Simulation summary

Experiment gives unstrained ZnSe0.5Te0.5 (alloy, F-43m) a band gap of 2.12 eV. When ordered ZnSe₀.₅Te₀.₅ [#3] ((100) in-plane biaxial strain of +2.4%, no out-of-plane cell relaxation) is calculated with GGA-PBEsol, the calculated minimum vertical band gap is 0.317 eV.

When FeTaTe₄ [#10] is calculated with LDA, the electronic DOS in a window of about ±0.2 eV centered on the Fermi energy is 0.693 states/eV per atom, the electron spin polarization in an energy window around EF is -25.74 % and the largest local spin magnetic moment μ_spin is 1.215 Bohr magnetons.

When Ba₂SrSn₃O₉ [#123] (-3% equibiaxial strain in (001)) is calculated with HSE06@PBE, the calculated minimum vertical band gap is 3.933 eV.

When SnSi4C5 [P3m1] is calculated with PET-OMAD-S (machine-learned potential), the Hill-averaged shear modulus GH is 142.6 GPa, the VRH-averaged elastic modulus E is 342.9 GPa, the C11 is 399.1 GPa, the C12 is 101.3 GPa, the C13 is 64.93 GPa and the C33 is 469.5 GPa.

When K2La2Ti3O10 [I4/mmm] (+1.6% biaxial strain in the (110) plane, other dimensions held) is calculated with GGA-PBE, the reciprocal of the direction-averaged inverse hole effective mass is 1.948 m₀, the strain energy is 4.162 meV per atom and the avg. in-plane stress (+ = tension) is 3.199 GPa.

When IrCo3Si4 [R3] (-1% uniaxial strain along [0001]) is calculated with rVV10, the average volume per atom is 12 Å3/atom.

When HfMoCN [#160] is calculated with SevenNet-0 (machine-learned potential), the wavenumber of the lowest-lying optical phonon at the Brillouin zone centre (negative if imaginary) is 60.96 cm^-1.

When Cd₂Zn₃S₃Se₂ [#160] is calculated with r²SCAN (remark: doubtful: it includes the strain energy of another functional's geometry), the ΔEf is -0.8 eV per atom.

We ran GGA-PBEsol on ZrTaSi2 [P21/m] (-0.8% uniaxial strain along [001]) and found that its average volume per atom is 16 Å3/atom.

When Sr2TiZrO6 [P4/mmm] is calculated with r²SCAN (remark: doubtful), the reciprocal of the direction-averaged inverse hole effective mass is 1.305 m₀.

When KNaZn₂F₆ [#225] (pressure: 9 GPa) is calculated with GGA-PBE, the average volume per atom is 12 Å3/atom.

As measured, Ni3Fe (Cu3Au type, Pm-3m) has a saturation moment per atom of 1.2 μB (0 K, ordered state). When Ni₃Fe [#139] is calculated with GGA-PBE, the magnetization M is 1.2 μB per atom.

When B11 TiCu (uniaxial ε_[001] = -3%, ε⊥ = 0) is calculated with GGA-PBEsol, the calculated electronic band gap is 0.0 eV.

When ordered In₀.₄Ga₀.₆Sb [#44] (uniaxial ε_[100] = -3.6%, ε⊥ = 0) is calculated with r²SCAN, the mean nearest-neighbor separation is 2.664 Å, the d_min(Ga–first shell) is 2.635 Å and the maximum distance from Ga to its first-shell neighbors is 2.651 Å.

When PbZn₄S₅ [#119] is calculated with LDA, the ΔEf is -0.8 eV per atom.

We ran PBE+U on Mg₄Co₆O₁₃ [#42] and found that its ΔEf is -1.8 eV per atom.

We ran r²SCAN on Ge₂SiC [#8] and found that its average volume per atom is 17 Å3/atom.

We ran r²SCAN on TiV3O8 [P2/m] and found that its d_min(O–first shell) is 1.882 Å and its maximum distance from O to its first-shell neighbors is 2.004 Å.

When Hf₂SnSiO₈ [#119] is calculated with AM05, the average electron effective mass is 0.55 m₀.

We ran r2SCAN+D3(BJ) on a two-dimensional crystal of NdLaSe₆ and found that its magnetization M is 0.4 μB per atom.

We ran PET-OMat-S (machine-learned potential) on YPtCu₄ [#216] (remark: without LO-TO splitting) and found that its highest optical phonon frequency at Γ is 288 cm^-1.

When Pt4GeV [P-6m2] (+2.4% biaxial strain in the (0001) plane) is calculated with MACE-MPA-0 (machine-learned potential), the strain energy is 17.57 meV per atom and the avg. in-plane stress (+ = tension) is 7.428 GPa.

When HfNbCN [#123] (+1.5% equibiaxial strain in (001)) is calculated with SevenNet-0 (machine-learned potential), the average volume per atom is 12 Å3/atom.

We ran GGA-PBEsol on MgZn₂Se₃ [#44] and found that its average volume per atom is 24 Å3/atom.

When GeBi4Te7 (P-3m1) at ambient pressure is measured, the band gap is 0.22 eV (0 K). When GeBi4Te7 [P-3m1] (at 4 GPa) is calculated with HSE06@PBE (remark: doubtful: the step to a band edge, which was taken from another method's bands, may not hold here), the calculated minimum vertical band gap is 0.535 eV.

We ran GGA-PBEsol on Co3NiSi4 [R3] (-3% uniaxial strain along [1-100]) and found that its electronic DOS in a window of about ±0.2 eV centered on the Fermi energy is 0.394 states/eV per atom, its strain energy is 10.06 meV per atom and its tension-positive uniaxial stress is -10.15 GPa.

We ran GGA-PBE on ReMn₅Pt₂ [#123] ((001) in-plane biaxial strain of +3%, no out-of-plane cell relaxation) (remark: doubtful) and found that its strain energy is 18.08 meV per atom.

When Mg₂CdZnS₄ [#121] is calculated with GGA-PBEsol, the reciprocal of the direction-averaged inverse hole effective mass is 0.484 m₀.

When ordered Ta₀.₅Nb₀.₅C [#156] (keeping the TaNbN₂ lattice) is calculated with WC, the electronic DOS in a window of about ±0.2 eV centered on the Fermi energy is 0.650 states/eV per atom and the mean Fermi speed is 3.946 10⁵ m/s.

We ran GGA-PBEsol on alpha-titanium aluminum carbide 312 (uniaxial strain ∥ [0001]: +1.5%) and found that its average volume per atom is 13 Å3/atom.

We ran optB88-vdW on Ta₂NbCN₂ [#156] and found that its electronic DOS in a window of about ±0.2 eV centered on the Fermi energy is 0.399 states/eV per atom.

We ran GGA-PBE on SrPbTi2O6 [P4/mmm] (-1.2% biaxial strain in the (001) plane) and found that its cell parameter a is 3.903 Å, its cell parameter along the c axis is 7.982 Å, its density is 6.645 g/cm³, its mean nearest-neighbor separation is 2.122 Å, its d_min(Ti–first shell) is 1.952 Å and its maximum distance from Ti to its first-shell neighbors is 2.014 Å.